Calculated properties

At the HSE06 on r²SCAN geometries level, a Ga atom (bonded to 4 O; 3.88 Å from the defect) at an O vacancy (charge +2; the missing O was bonded to 2 Ga and 1 Zn; nearest metals Ga at 2.2 Å, Zn at 2.3 Å, Ga at 2.6 Å, Zn at 3.0 Å and Ga at 3.3 Å) in a-InGaZnO4 (low density, 5.24 g/cc) (remark: such values missed their lab check; a learned potential made the glass; the structure isn't a minimum in HSE06; includes a lasting rearrangement of the glass) shows a C_Q(⁷¹Ga) of 20.4 MHz.